{"compound": "Ba4HIN2", "space_group": "No. 166", "method": "r2SCAN+rVV10", "closest Ba–N contact distance [Å]": 2.78, "closest Ba–H contact distance [Å]": 3.02, "closest Ba–I contact distance [Å]": 3.61}
{"compound": "Pd4Sn4Y3", "space_group": "No. 71", "method": "r²SCAN", "absorption cross section per particle volume (C_abs/V) for a small sphere immersed in water, 400 to 700 nm [μm²/μm³]": 15, "absorption cross section per particle volume (C_abs/V) for a small sphere immersed in water, 700 to 1350 nm [μm²/μm³]": 6.6}
{"compound": "Al2Pt3Ti", "space_group": "No. 164", "method": "r²SCAN", "hyperbolic window width [eV]": 0.00, "interband ε2 averaged over 800–2500 nm": 38}
{"compound": "GeOZr3", "space_group": "No. 63", "method": "r²SCAN", "plasma energy [eV]": 2.98, "√⟨v_F²⟩ [×10⁵ m/s]": 4.06, "resistivity–mean free path product (ρλ) [×10⁻¹⁶ Ω m²]": 25.0, "lowest Drude plasma frequency [eV]": 2.02, "maximum plasma frequency [eV]": 3.57, "ρλ product along the best axis [×10⁻¹⁶ Ω m²]": 19.0}
{"compound": "GeIrLa", "space_group": "No. 198", "method": "r²SCAN", "Vzz at the La nucleus [×10²¹ V/m²]": 4.30, "EFG asymmetry parameter η at the La site": 0.00, "La NQCC (absolute value) [MHz]": 21.4, "highest La NQR frequency [MHz]": 4.59, "Vzz at the Ge nucleus [×10²¹ V/m²]": 11.3, "EFG asymmetry parameter η at the Ge site": 0.00}
{"compound": "Ag4Ca2Mg5", "space_group": "No. 69", "method": "r²SCAN", "hyperbolic window width [eV]": 0.00, "interband ε2 averaged over 800–2500 nm": 36}
{"compound": "C7H5CuN5O3", "space_group": "No. 2", "method": "r2SCAN+rVV10", "E(VB) − E(VB−1) in the spin channel of the valence-band maximum [eV]": 0.11}
{"compound": "MgPt9Ta2", "space_group": "No. 123", "method": "r²SCAN", "closest Ta–Pt contact distance [Å]": 2.69, "closest Pt–Pt contact distance [Å]": 2.78, "closest Mg–Pt contact distance [Å]": 2.80}
{"compound": "Sr3Pd4As4", "space_group": "Immm", "method": "r²SCAN", "plasma energy [eV]": 3.39, "√⟨v_F²⟩ [×10⁵ m/s]": 4.30, "resistivity–mean free path product (ρλ) [×10⁻¹⁶ Ω m²]": 19.6, "lowest Drude plasma frequency [eV]": 2.79, "maximum plasma frequency [eV]": 4.00, "ρλ product along the best axis [×10⁻¹⁶ Ω m²]": 15.4}
{"compound": "BaBi2Sb", "space_group": "No. 123", "method": "r2SCAN+rVV10", "lightness (L*)": 88, "colour parameter a*": 1, "b* value": 6, "chroma (C*ab)": 6}
{"compound": "La5Te7", "space_group": "No. 12", "method": "r2SCAN+rVV10", "elastic stiffness C11 [GPa]": 66.7, "elastic stiffness C12 [GPa]": 37.3, "elastic stiffness C13 [GPa]": 37.9, "elastic stiffness C22 [GPa]": 82.1, "elastic stiffness C23 [GPa]": 31.1, "elastic stiffness C33 [GPa]": 72.5}
{"compound": "B2Fe5GaHf2", "space_group": "No. 55", "method": "r²SCAN", "magnetic moment per atom [μB/atom]": 0.0}